{"formula": "Hf₂Mn₂Fe₂Si₅ (hafnium manganese iron silicide)", "sg": "Ibam, No. 72", "xc": "DFT-r2SCAN", "formation energy [eV per atom]": -0.49}
{"formula": "Mg₁₀MnBi₆Te₂ (magnesium manganese bismuth telluride)", "sg": "P3m1, No. 156", "xc": "DFT-HSE06", "calculated least direct gap [eV]": 0.76}
{"formula": "YGa3Ge", "sg": "P-1", "xc": "DFT-r2SCAN", "formation energy [eV per atom]": -0.46}
{"formula": "Hf3Pt4Sb4", "sg": "I-42m", "xc": "DFT-r2SCAN", "volume [Å³ per atom]": 22.9}
{"formula": "PtCrO₄ (platinum chromium oxide)", "sg": "I4₁md, No. 109", "case": "(100) slab", "xc": "DFT-r2SCAN", "work function [eV]": 6.56}
{"formula": "CoNi₂Zn₂P₂S₂", "sg": "R3m, No. 160", "xc": "r2SCAN+rVV10", "volume [Å³ per atom]": 15.8}
{"formula": "Co-Cu compound CoCu", "sg": "P6̄m2, No. 187", "xc": "DFT-r2SCAN", "shear modulus [GPa]": 70, "Young's modulus [GPa]": 186}
{"formula": "Ni₃Al₃Ge₄ (nickel aluminum germanide)", "sg": "Im3̄m, No. 229", "xc": "DFT-r2SCAN", "formation energy [eV per atom]": -0.19}